First-principles data

crystal  symmetry  case  method  result
TiNbO4  Cmmm  -  PBEsol  electronic DOS in a window of about ±0.2 eV centered on the Fermi energy 0.574 states/eV per atom
Sc5Ni3  #123  -  r2SCAN  electronic DOS in a window of about ±0.2 eV centered on the Fermi energy 0.882 states/eV per atom
HfPbSe3Te  #156  +0.8% biaxial strain in the (0001) plane  HSE06+D3(BJ)  electronic DOS in a window of about ±0.2 eV centered on the Fermi energy 0.100 states/eV per atom; strain energy 1.245 meV per atom; average in-plane stress (σxx + σyy)/2 (tensile > 0) 0.893 GPa
half-Heusler TiNiSb  -  -  MS2  electronic DOS in a window of about ±0.2 eV centered on the Fermi energy 0.826 states/eV per atom; avg. Fermi velocity vF 3.099 10⁵ m/s
TaCuGe2  #123  -  WC  electronic DOS in a window of about ±0.2 eV centered on the Fermi energy 0.522 states/eV per atom; avg. Fermi velocity vF 5.713 10⁵ m/s
Co2FePb  #225  -  PBEsol+SOC  electronic DOS in a window of about ±0.2 eV centered on the Fermi energy 1.176 states/eV per atom; maximum atom-resolved spin moment 2.949 μ_B; magnitude of the largest atomic orbital magnetic moment 0.084 μ_B
CuSb  #225  -  PBEsol  electronic DOS in a window of about ±0.2 eV centered on the Fermi energy 0.454 states/eV per atom; avg. Fermi velocity vF 12.19 10⁵ m/s; Drude ħω_p (rms average over x, y and z) 9.828 eV; ⟨ρλ⟩ (orientational average) 6.426 10⁻¹⁶ Ω m²
FeNiF6  #148  -  rMS-RPBEl  electronic DOS in a window of about ±0.2 eV centered on the Fermi energy 0.524 states/eV per atom; degree of spin polarisation around EF 99.86 %; maximum atom-resolved spin moment 3.752 μ_B
Pt7Cu  #225  -  LDA (VWN)  electronic DOS in a window of about ±0.2 eV centered on the Fermi energy 1.214 states/eV per atom
Y4CNO2  #139  on the lattice of Sc4CNO2  OFR2  electronic DOS in a window of about ±0.2 eV centered on the Fermi energy 0.178 states/eV per atom
MoOBr2I2  #12  -0.75% biaxial strain in the (001) plane  rVV10  electronic DOS in a window of about ±0.2 eV centered on the Fermi energy 0.367 states/eV per atom; strain energy 1.424 meV per atom; average in-plane stress (σxx + σyy)/2 (tensile > 0) -1.050 GPa
1T-TiS2  #164  +3.38% shear strain between [11-20] and [1-100]  r2SCAN+D3(BJ)-ATM  electronic DOS in a window of about ±0.2 eV centered on the Fermi energy 0.069 states/eV per atom; strain energy 4.221 meV per atom; tangential stress 2.069 GPa
AgCu2AuSn2  I4mm  -  PBEsol  electronic DOS in a window of about ±0.2 eV centered on the Fermi energy 0.296 states/eV per atom; Hill-averaged shear modulus GH 28.45 GPa; polycrystalline Young's modulus (Hill) 77.97 GPa; c11 133.0 GPa; c12 65.85 GPa; c13 86.15 GPa
Zr2PtPdGe2  #187  -  LDA  electronic DOS in a window of about ±0.2 eV centered on the Fermi energy 0.660 states/eV per atom
TiOs2Pb  #225  -  r2SCAN  electronic DOS in a window of about ±0.2 eV centered on the Fermi energy 0.253 states/eV per atom; avg. Fermi velocity vF 1.653 10⁵ m/s
ZrSiCSn  P3m1  -  HSE06  electronic DOS in a window of about ±0.2 eV centered on the Fermi energy 0.386 states/eV per atom; avg. Fermi velocity vF 3.516 10⁵ m/s